Crystal	Symmetry	Case	Method	Result
AlPt5Sn	P4/mmm	neutral Sn on the Pt site (12-fold site), 28-atom supercell, referenced to the pure elements	DFT (PBEsol)	formation enthalpy 0.0 eV
MnPt6Ni5	P2/m	(001) surface, 12.9 Å film	HISS	computed energy band gap 0.0 eV